r2SCAN+rVV10 run on amorphous SiO2 with 4.1 F per nm², etch step (*O)SiF3 + *Si-F → *O-*Si + SiF4(g) (SiF4 leaving, with a neighbour's F; once the site has reacted with 2 HF), at the Si that starts bonded to F at 1.56, F at 1.57, F at 1.57 and O at 1.60 Å, whose 1.60 Å bond breaks, 1.45 nm² cell (remark: one patch of a glass that a learned potential made; one site of one small amorphous model; the surface is metastable, as it has a lower form) finished: Si-F distance at the transition state (a bond that the reaction forms) = 1.68 Å, scissile Si–F bond length in the transition structure = 2.17 Å, scissile Si–O bond length in the transition structure = 1.87 Å